Calculated properties

Q: What does r²SCAN, with a core hole give for tetragonal BiSnNa2 in P4/mmm (element: Na)?
A: The mean Na 1s BE (with core hole) is 1071.71 eV and the site-to-site spread in Na 1s binding energy (max − min) is 0.00 eV.